First-principles data

In2Ga2PAs2Sb (Pmm2) / DFT-LDA / formation energy: -0.20 eV per atom
Al1 Ga2 P3 (I4̄m2) / PET-MAD-S 1.6+D3(BJ) (machine-learned potential) / formation energy: -0.59 eV per atom